| crystal | space group | method | plasma frequency [eV] | rms Fermi velocity [×10⁵ m/s] | resistivity times mean free path [×10⁻¹⁶ Ω m²] | lowest plasma frequency [eV] | highest plasma frequency [eV] | resistivity times mean free path along best axis [×10⁻¹⁶ Ω m²] |
|---|---|---|---|---|---|---|---|---|
| Hf4AgAu | No. 123 | r2SCAN | 3.67 | 5.75 | 22.0 | 3.17 | 3.89 | 19.1 |